{"compound": "reaction MoCp2Cl2* + SiH3* → MoCp2Cl* + SiH3Cl* on Mo(110)", "method": "optB88-vdW//rev-vdW-DF2", "remark": "this method puts whole depositions too far uphill", "surface reaction energy ΔE, each adsorbate in its own cell [eV]": -2.10}
{"compound": "reaction iPr-amd* → CH3CH(CH3)NCCH3* + CH3CH(CH3)N* on Ni/Si-terminated NiSi(111)", "system": "iPr-amd: N,N'-diisopropylacetamidinate", "method": "rev-vdW-DF2", "remark": "this method missed its lab check", "activation barrier relative to the adsorbed reactant [eV]": 0.50}
{"compound": "GaN with the flat-layer hexagonal structure, held unbuckled", "system": "at zero stress", "method": "PBEsol", "unit-cell dimension a [Å]": 3.306, "unit-cell parameter c [Å]": 4.731}
{"compound": "amorphous HfO2 with 6.7 OH per nm²", "system": "reaction O-H* + HfCp(NMe2)3 → O-Hf(C5H5)(NMe2)2* + HNMe2 (HfCp(NMe2)3 = (cyclopentadienyl)tris(dimethylamido)hafnium) at a full inhibitor layer of hexanethiol (bound by HexSH + OH* → C6H13S* + H2O; 4.2 per nm²), less one molecule per cell,, 1.19 nm² cell", "method": "rev-vdW-DF2//r²SCAN+rVV10", "remark": "not checked against measurements; a surface atom is drawn up, over an unknown barrier; one patch of a glass that a learned potential made", "reaction energy to the adsorbed products, relative to the separated reactants [eV]": 0.50, "energy of the separated products relative to the separated reactants [eV]": 0.47}
{"compound": "manganese-doped o-HfO2 (Pbcn), dopant content 3.12% of cation sites, compensating oxygen-vacancy content 1.56% of oxygen sites", "system": "fully relaxed, single Hf31MnO63 SQS", "method": "r²SCAN+rVV10", "remark": "not checked against measurements", "energy relative to the polar orthorhombic Pca2_1 phase [meV per formula unit]": 80.9}
{"compound": "gaseous ZrCl(OMe)3", "system": "name: chlorotrimethoxozirconium", "method": "ωB97M-V without VV10//ωB97X-D3(BJ)", "net dipole moment [D]": 3.70}
{"compound": "Co interstitial impurity inside a free-standing octahedral (1T) SnS2 monolayer", "method": "HSE06", "remark": "the same atoms are lower as another defect; such values missed their lab check", "(−/0) defect level above the top of the valence band [eV]": 2.69, "(−/0) defect level below the bottom of the conduction band [eV]": -0.17, "(0/-1) charge transition level relative to the vacuum level [eV]": -4.75}
{"compound": "amorphous-phase Ga2O3", "system": "O atom (bonded to 3 Ga; 3.48 Å from the defect) at an O vacancy holding one H (charge +1; as H on metal; the missing O was bonded to 3 Ga; nearest metals Ga at 1.7 Å, Ga at 1.9 Å, Ga at 2.5 Å, Ga at 3.1 Å and Ga at 3.5 Å)", "method": "HSE06 on r²SCAN geometries", "remark": "such values missed their lab check; a learned potential made the glass", "¹⁷O C_Q [MHz]": 6.09}
{"compound": "the gas-phase dissociative ionization e⁻ + WO → W + O⁺ + 2 e⁻", "method": "ωB97M-V//ωB97X-D3(BJ)", "remark": "not checked against measurements; includes a large, rough spin-orbit shift; a ground state's spin is unsure", "reaction threshold energy from thermochemistry at 0 K [eV]": 21.10}
{"compound": "clean Ir(111)", "system": "Cl atom (in ClSi; bonded to Si) of reacted SiH3Cl (split into ClSi (on Ir) and 3 × H (on Ir)), θ = 0.98 nm⁻²", "method": "RPBE ΔSCF on r²SCAN+rVV10 geometries", "remark": "not checked against measurements; other products may be lower", "Cl 2p3/2 CLS vs. Si-bonded Cl in gas-phase SiH3Cl (WF of the adsorbate-free surface added) [eV]": -1.26}
{"compound": "amorphous WO3 with 4.1 OH per nm² (a model of tungsten's native oxide)", "system": "tricarbonyl(trimethylenemethane)ruthenium adsorbed on a full inhibitor layer of (dimethylamino)trimethylsilane (bound by SiMe3(NMe2) + H* → SiC3H9* + C2H7N; 2.7 per nm²), less one molecule per cell,, 1.46 nm² cell", "method": "transition-state theory on r²SCAN+rVV10", "remark": "not checked against measurements; one patch of a glass that a learned potential made; with estimated vibrations", "activation energy of non-dissociative desorption at 250 °C (Arrhenius) [eV]": 0.63, "log10(A_des / s⁻¹) for molecular desorption at 250 °C": 17.6, "log10 of the first-order rate constant for molecular desorption in s⁻¹ at 150 °C": 10.1, "log10 of the first-order rate constant for molecular desorption in s⁻¹ at 250 °C": 11.5, "log10 of the first-order rate constant for molecular desorption in s⁻¹ at 350 °C": 12.5}
{"compound": "gaseous As(SH)", "system": "name: (sulfanyl)arsenic", "method": "ωB97M-V//ωB97X-D3(BJ)", "ΔE_relax (cation, neutral geometry → cation geometry) [eV]": -0.12, "energy of the optimised anion relative to the vertically formed anion [eV]": -0.06}
{"compound": "second activated complex formed when an aqueous HF2⁻ ion cleaves the hafnium–oxygen bond of the HfO2 model compound Hf(OH)3-OHf(OH)3", "system": "3 further explicit waters, etchant at 1 mol/L, a path on which the metal first binds the new group; at this point: 2 H transfers", "method": "ωB97M-V/SMD//B3LYP-D4", "Wiberg bond index (WBI) for the Hf-O bond to the departing group": 0.65, "charge of the central Hf in Knizia's intrinsic atomic orbital scheme [e]": 1.74, "IAO charge q(O) of the leaving atom [e]": -0.88}
{"compound": "reaction Ru(dmbd)(CO)* → Ru(CO)* + dmbd* on Al-terminated RuAl(100)", "system": "dmbd: 2,3-dimethylbutadiene", "method": "optB88-vdW//rev-vdW-DF2", "remark": "this method puts whole depositions too far uphill", "surface reaction energy ΔE, each adsorbate in its own cell [eV]": 0.66}
{"compound": "Si(111) surface with each topmost Si atom bonded to one H atom", "system": "etch step (*Si)SiH2(OH) + H(g) → *Si• + SiH3(OH)(g) (H• breaking the last Si-Si back bond), A_cell = 1.15 nm²", "method": "HSE06-D3(BJ)//r²SCAN+rVV10", "remark": "its k-points omit Γ, so the gap may be too wide", "calculated band gap of the thin slab before the reaction step, including surface states [eV]": 1.85, "highest occupied level of the slab relative to the vacuum level before reaction [eV]": -5.49, "LUMO level of the slab before the etch step (E_vac = 0) [eV]": -3.64, "calculated electronic gap of the thin product slab (surface states included, no gas-phase products present) [eV]": 1.50, "E_HOMO of the reacted slab (E_vac = 0, any gas product removed) [eV]": -5.30, "E_LUMO − E_vac of the slab (after the step, any gaseous product desorbed) [eV]": -3.80}
{"compound": "MoO2(NH2) adsorbed on Mo/N-terminated β-Mo2N(001)", "method": "RPBE//rev-vdW-DF2", "remark": "the same calculation in rev-vdW-DF2 missed its lab check", "ΔE_form (ref. Mo(s), NH3(g), H2O(g), H2(g)) [eV]": -1.91}
{"compound": "c-In2O3", "system": "Te_O, charge +2, atom: Te with 1 O at 1.97 Å and 5 In at 2.60 to 3.33 Å, part of the defect", "method": "HSE06 ΔSCF on r²SCAN geometries", "remark": "such values missed their lab check, which had only other elements", "Te 3d core-level shift with respect to Te_O in the 0 charge state [eV]": 2.49}
{"compound": "aqueous equilibrium [MoO3(OH)]⁻ + C4H6O6 ⇌ [MoO2(C4H4O6)(OH)(H2O)]⁻", "system": "ligand, in any protonation state: L-tartrate", "method": "ωB97M-V/SMD//B3LYP-D4 with no outer waters", "remark": "not checked against measurements, and ωB97M-V/SMD's mean absolute error on binding constants is 8.1 log units", "decimal logarithm of the equilibrium constant K at 25 °C": 2.8, "standard Gibbs free energy of reaction at 25 °C [kJ/mol]": -16.2}
{"compound": "reaction Co(iPr-amd)* → Co(CH3CH(CH3)NC(CH2)NCH(CH3)CH3)* + H* on Si-terminated CoSi2(111)", "system": "iPr-amd: N,N'-diisopropylacetamidinate", "method": "rev-vdW-DF2", "remark": "this method missed its lab check", "activation barrier relative to the adsorbed reactant [eV]": 1.62}
{"compound": "a shorted capacitor of wurtzite AlN (0001) between Zr-ended ZrB2(0001) electrodes", "system": "8 cation planes thick, AlB2-type ZrB2 strained to fit the film, abrupt single-domain model, planes counted from the interface that the polarization points away from", "method": "r²SCAN+rVV10", "remark": "not checked against measurements", "Bader charge averaged over the cations in cation plane 1 [e]": 2.39, "Bader charge averaged over the cations in cation plane 2 [e]": 2.40, "Bader charge averaged over the cations in cation plane 3 [e]": 2.40, "Bader charge averaged over the cations in cation plane 4 [e]": 2.40, "Bader charge averaged over the cations in cation plane 5 [e]": 2.40, "Bader charge averaged over the cations in cation plane 6 [e]": 2.40}
{"compound": "gas-phase reaction TiI4 + NH3 → TiI3(NH2) + HI", "method": "CCSD(T)//PBE0-D3(BJ)", "remark": "not checked against measurements", "reaction enthalpy change, ΔH_rxn (298 K) [kJ/mol]": 58.4}
{"compound": "reaction C2* → 2 C* on Sc/Si-terminated ScSi(010) (axes c < a < b)", "method": "harmonic transition-state theory on r²SCAN+rVV10//rev-vdW-DF2", "remark": "the same calculation in rev-vdW-DF2 missed its lab check on barriers", "log10 of the forward rate constant in s⁻¹ at 200 °C": -15.1, "log10 of the forward rate constant in s⁻¹ at 300 °C": -10.2, "log10 of the forward rate constant in s⁻¹ at 400 °C": -6.8, "log₁₀(k_−1/s⁻¹), reverse step, per site with θ = 1 for each reacting adsorbate, T = 300 °C": 2.4}
{"compound": "third transition state of the Ge-O bond rupture mechanism in the wet etching of GeO2 by aqueous H2PO4⁻ (cluster model Ge(OH)3-OGe(OH)3)", "system": "3 further explicit waters, etchant at 1 mol/L, associative path; at this point: Ge-O breaks", "method": "ωB97M-V/SMD//B3LYP-D4", "Wiberg bond index (WBI) for the Ge-O bond to the departing group": 0.17, "charge of the central Ge in Knizia's intrinsic atomic orbital scheme [e]": 1.77, "IAO charge q(O) of the leaving atom [e]": -0.83}
{"compound": "gaseous NHSiMe3", "system": "name: trimethylsilylaminyl radical", "method": "ωB97M-V//ωB97X-D3(BJ)", "EA (adiabatic) [eV]": 1.79}